{"formula": "m-hafnium oxide", "case": "native O interstitial paired with substitutional Zr on the Hf site, charge +1, spin 1/2, about C1 symmetry, nucleus: Hf with 8 O at 2.04 to 2.78 Å, 2.78 Å from the atom with the most spin", "xc": "DD-PBE0 on HSE06 geometries", "remark": "this charge is never the stable one; the isotropic part lacks core polarization", "isotropic ¹⁷⁷Hf hyperfine coupling a [MHz]": 4.90, "axial ¹⁷⁷Hf hyperfine coupling b (A∥ = a + 2b) [MHz]": 1.85}